- 4H-silicon carbide, Cu dopant on a C site, 4H polytype, C k site, charge state +3, Cu relaxed off-site, free-carrier scattering neglected, directionally averaged: r2SCAN + T-matrix and Boltzmann transport (remark: this method missed its lab check on dopants that give free carriers; the defect's scattering is probably a little low; may not be converged in the phonon mesh) kL (300 K, defect conc. 1e17 cm⁻³) 425 W/(m·K), phonon thermal conductivity at room temperature and a defect density of 1 × 10¹⁸ cm⁻³ 402 W/(m·K), lattice thermal conductivity (LTC) with 1 × 10^19 defects/cm^3 at room temperature 312 W/(m·K), lattice thermal conductivity at room temperature for a defect concentration of 1 × 10²⁰ cm⁻³ 148 W/(m·K)